When La2NiCuGe4 (space group Amm2) is calculated with GGA-PBEsol, the a is 4.231 Å, the unit-cell edge length b is 4.284 Å, the cell length c is 16.89 Å, the mass per unit volume is 7.493 g/cm³ and the average nearest-neighbor distance is 2.571 Å. When CsAgO (space group I4/mmm) (on the lattice of CsAuO) is calculated with HSE06, the elastic tensor component C33 is 38.72 GPa, the elastic tensor component C44 is 5.72 GPa, the ν_VRH is 0.334, the longitudinal sound speed in the polycrystalline material is 2.613 km/s, the transverse sound velocity vt of the polycrystalline aggregate is 1.303 km/s and the Debye temperature derived from elastic moduli is 144.0 K. We ran r²SCAN on CaRuNi3O8 (space group R-3m) and found that its electronic DOS in a window of about ±0.4 eV centered on the Fermi energy is 0.314 states/eV per atom, its spin polarization around the Fermi energy is 27.02 % and its largest local spin magnetic moment μ_spin is 1.911 μ_B. When TaCo2Al5 (space group I4/mmm) (at 6 GPa) is calculated with r²SCAN, the (V − V0)/V0 is -3.392 %. When Ta3Ir4Al (space group P4/mmm) is calculated with N12-SX, the computed VBM–CBM gap is 0.0 eV. When VPSe (space group Immm) (+2.25% biaxial strain in the (001) plane, other dimensions held) is calculated with GGA-PBEsol, the electronic DOS in a window of about ±0.2 eV centered on the Fermi energy is 0.836 states/eV per atom, the spin polarization around the Fermi energy is 19.98 %, the largest local spin magnetic moment μ_spin is 0.330 μ_B, the elastic strain energy is 14.34 meV/atom and the ⟨σ∥⟩ (tension positive) is 6.507 GPa. When Sr2Pd4As3 (space group I-4m2) (-1% biaxial strain in the (001) plane) is calculated with r²SCAN, the mean atomic volume is 21 Å3/atom. When C6H2Cl2O4 (space group P21/c) (-2% biaxial strain in the (001) plane) is calculated with r2SCAN+D3(BJ), the hole eff. mass (directional harmonic avg.) is 2.909 m_0, the elastic strain energy is 0.999 meV/atom and the ⟨σ∥⟩ (tension positive) is -0.684 GPa. We ran GGA-PBEsol on Ba2Pt4Sn3Bi (space group P-4m2) and found that its ΔHf is -0.8 eV atom⁻¹. We ran LAK on In3GaAl2Sb5P (space group Cm) and found that its electron effective mass is 0.05 m_0. We ran r²SCAN on Ni5LiP (space group P4/mmm) (+4.5% uniaxial strain along [110], other dimensions held) and found that its average nearest-neighbor distance is 2.308 Å, its shortest Ni–neighbor distance in the first coordination shell is 2.231 Å and its longest Ni bond length in the first coordination shell is 2.613 Å. We ran SOGGA11-X on InAl5As3Bi3 (space group P3m1) and found that its computed VBM–CBM gap is 1.7 eV. When CsBr (space group Pm-3m) (on the lattice of TlBr) is calculated with GLLB-SC, the electron effective mass is 0.48 m_0. When Ti2V4MoWGe4 (space group Cm) is calculated with GGA-PBEsol, the ΔHf is -0.2 eV atom⁻¹. We ran PBE0 on C6N6O3 (space group P21) (at 2 GPa) and found that its computed VBM–CBM gap is 4.4 eV. When Ba3CaHf2Se8 (space group P-3m1) is calculated with r²SCAN, the electron effective mass is 0.44 m_0. When Li3VO4 (space group I-43m) is calculated with SevenNet-0 (machine-learned potential), the longitudinal sound speed in the polycrystalline material is 6.262 km/s, the transverse sound velocity vt of the polycrystalline aggregate is 3.518 km/s and the Debye temperature derived from elastic moduli is 564.0 K. When NaSrHgBi (space group F-43m) is calculated with r²SCAN, the hole eff. mass (directional harmonic avg.) is 0.272 m_0. We ran PBEsol+DMFT on MnGa (space group I-4m2) (remark: not the ground state) and found that its largest screened d-shell local moment in the paramagnetic phase is 2.640 μ_B and its maximum short-time (τ = 0) d-shell moment is 3.027 μ_B. When Cs3NbO4 (space group Imm2) (+1.5% biaxial strain in the (001) plane, other dimensions held) is calculated with GGA-PBEsol, the electron effective mass is 0.53 m_0. When CdCoF5 (space group Immm) (spins alternating (110) planes) is calculated with N12, the magnetic moment is 0.0 Bohr magnetons per atom. When CeNi (space group Cmcm) (-0.5% uniaxial strain along [010]) is calculated with HSE06, the electronic DOS in a window of about ±0.2 eV centered on the Fermi energy is 0.748 states/eV per atom and the average Fermi velocity is 2.954 10⁵ m/s. When Cr5Ru3 (space group Cmmm) is calculated with mTASK (remark: doubtful), the electronic DOS in a window of about ±0.2 eV centered on the Fermi energy is 0.857 states/eV per atom, the spin polarization around the Fermi energy is 17.37 % and the largest local spin magnetic moment μ_spin is 3.426 μ_B. When HfTa2W8 (space group C2/m) (+1.5% uniaxial strain along [001]) is calculated with HSE06, the electronic DOS in a window of about ±0.4 eV centered on the Fermi energy is 0.418 states/eV per atom, the elastic strain energy is 3.344 meV/atom and the uniaxial stress (+ tensile, − compressive) is 4.353 GPa.